CrB-type niobium monoboride(131) surface by DFT (r2SCAN) -> specific surface energy 3.33 J m⁻²
RhSbSe(110) surface [No. 198] by r2SCAN+rVV10 -> specific surface energy 1.52 J m⁻²
TiV2N(110) surface [No. 129] by DFT (r2SCAN) -> specific surface energy 2.19 J m⁻²
SrZnBi2 [I4/mmm], (102) surface by DFT-PBEsol -> specific surface energy 0.53 J m⁻²
Hf3MoZn2(010) surface [No. 65] by DFT (r2SCAN) -> specific surface energy 1.97 J m⁻²
V6OsSi(201) surface [No. 200] by DFT (r2SCAN) -> specific surface energy 3.04 J m⁻²
Li4Sn3Se8 [R-3m], (02-21) surface by DFT (r2SCAN) -> specific surface energy 0.33 J m⁻²
AgCu2PS4(230) surface [No. 31] by DFT (r2SCAN) (remark: perhaps lowered by a distortion) -> specific surface energy 0.29 J m⁻²
C6O3N6(21-30) surface [No. 176] by r2SCAN+rVV10 -> specific surface energy 0.13 J m⁻²
PrMn2Ge2(104) surface [No. 139] by DFT (r2SCAN) -> specific surface energy 1.15 J m⁻²
Nb3Mo2Ru(110) surface [No. 123] by DFT (r2SCAN) -> specific surface energy 2.70 J m⁻²
Ho2PtGa8 [P4/mmm], (100) surface by DFT (r2SCAN) -> specific surface energy 0.89 J m⁻²
(SF6)(SeF6)7(01-15) surface [No. 148] by r2SCAN+rVV10 -> specific surface energy 0.11 J m⁻²
MgPtBi(100) surface [No. 216] by DFT (r2SCAN) -> specific surface energy 0.97 J m⁻²
La2Sn2O7 [P21/m], (011) surface by r2SCAN+rVV10 -> specific surface energy 0.69 J m⁻²
PrNi2Bi2(211) surface [No. 129], NSP calculation by DFT (r2SCAN) -> specific surface energy 0.70 J m⁻²